DFT results

NiAs-type PtSn, V_{Pt}⁰, 32-atom supercell, Sn-rich conditions; TPSS (remark: doubtful: it includes the strain energy of another functional's geometry); formation energy: 0.20 eV